With PBEsol, we obtain for wurtzite GaN co-doped with Zn (6.25% of cation sites) and W (2.08% of cation sites) (no applied stress, one quasirandom Ga44Zn3WN48 supercell, single-domain homogeneous reversal by way of the h-BN-type structure) (remark: the same calculation in r2SCAN+rVV10 missed its lab check; real films switch at far lower fields) an E_c,int from the path's maximum slope, forward direction of 34.1 MV/cm and an intrinsic coercive field for backward switching, from the steepest slope of the energy path of 35.2 MV/cm.

With LDA, we obtain for La,H-codoped polar orthorhombic ZrO2 (Pca2₁) with La on 6.25% of cation sites and H on 3.12% of anion sites (stress-free boundary conditions, one quasirandom Zr30La2O62H2 simulation cell, whole-cell polarization switching that swaps polar and spacer layers) (remark: the same calculation in r2SCAN+rVV10 missed its lab check; real films switch at far lower fields) an E_c,int from the path's maximum slope, forward direction of 9.1 MV/cm and an intrinsic coercive field for backward switching, from the steepest slope of the energy path of 7.0 MV/cm.

Calculations on wurtzite Al0.75Sc0.25N carrying Si on the cation sublattice at 2.08% site occupancy and C on the anion sublattice at 2.08% site occupancy (no applied stress, one quasirandom Al35Sc12SiCN47 supercell, single-domain homogeneous reversal by way of the h-BN-type structure) with r2SCAN+rVV10 (remark: this method missed its lab check; real films switch at far lower fields) yield an E_c,int from the path's maximum slope, forward direction of 17.0 MV/cm and an intrinsic coercive field for backward switching, from the steepest slope of the energy path of 16.3 MV/cm.

Calculations on polar Pca2₁ Hf0.5Zr0.5O2 with cation-site fractions of 12.5% Sc and 6.25% W (unstressed, one Hf13Zr13Sc4W2O64 SQS, uniform polarization inversion, SA-type oxygen displacement across the cation planes, Pbcm structure on the path) with r²SCAN (remark: the same calculation in r2SCAN+rVV10 missed its lab check; real films switch at far lower fields) yield an E_c,int from the path's maximum slope, forward direction of 17.7 MV/cm and an intrinsic coercive field for backward switching, from the steepest slope of the energy path of 17.4 MV/cm.